Calculated properties

[HSE06] parabrandtite (Ca2Mn(AsO4)2·2H2O): calculated least direct gap = 4.25 eV
[r2SCAN+rVV10] Ba3InAs3 (space group No. 62): elastic constant (C44) = 24.4 GPa, elastic constant (C55) = 20.2 GPa, elastic constant (C66) = 20.0 GPa
[r2SCAN] Y3AuC2 (space group No. 194): field gradient Vzz (C) = 0.70 ×10²¹ V/m², field gradient's asymmetry (C) = 0.00
[r2SCAN] ScIrSn2 (space group Cmcm), 193Ir Mössbauer spectrum: isomer shift against Ir metal (Ir) = -0.12 mm/s
[r2SCAN+U] CrHPO3·2H2O (space group P212121): energy above hull = 49 meV/atom, density = 2.40 g/cm³
[r2SCAN] Pr(SO4)(OH) (space group No. 14): nearest neighbours (H–O) = 0.97 Å, nearest neighbours (S–O) = 1.46 Å, nearest neighbours (Pr–O) = 2.42 Å
[r2SCAN] Sc4SnGeC2 (space group No. 187): absorption of a small sphere in water (400 to 700 nm) = 19 μm²/μm³, absorption of a small sphere in water (700 to 1350 nm) = 5.2 μm²/μm³
[r2SCAN] Sc3Pd4In4 (space group No. 71): electrons per atom (filled shells, Sc 3d) = 1.7, band centre from the Fermi level (filled shells, Sc 3d) = -2.09 eV, electrons per atom (filled shells, Pd 4d) = 9.3, band centre from the Fermi level (filled shells, Pd 4d) = -3.48 eV, electrons per atom (filled shells, In 5s) = 1.2, band centre from the Fermi level (filled shells, In 5s) = -5.85 eV
[r2SCAN] Zr3PdPt2Zn2In (space group No. 38): permittivity at 633 nm (ε1) = 3.7, permittivity at 633 nm (ε2) = 28
[r2SCAN+rVV10] NaTlIn2Cl4 (space group No. 10): electron mass (at 5° from [10−1]) = 0.43 m_e, electron mass (along b) = 0.55 m_e, electron mass (at 4° from [101]) = 0.61 m_e
[r2SCAN] CaPd4P2 (space group Cmmm): absorption of a small sphere in water (400 to 700 nm) = 21 μm²/μm³, absorption of a small sphere in water (700 to 1350 nm) = 5.6 μm²/μm³
[r2SCAN+rVV10] Ag3HfCl8 (space group C222): mean Bader basin volume (Ag) = 18.2 Å³, mean Bader basin volume (Hf) = 11.4 Å³, mean Bader basin volume (Cl) = 28.5 Å³